First-principles data

Calculations on the reaction Si-O + H2 → Si-H + H-O of one molecule with one Si-O bond in non-crystalline SiO<sub>2</sub> of normal mass density from a bond-switching simulation (at one 1.64 Å bond picked for a low transition state, with the attacked Si bonded to 4 O, and the leaving O to 2 Si at an angle of 129° to the bond) with r2SCAN on r2SCAN+rVV10 geometries (remark: the same calculation in r2SCAN+rVV10 missed its lab check on reaction energies; the glass is a bond-switching model) yield a reaction energy ΔE referenced to the isolated molecule and the bare glass, negative if favorable of 1.26 eV.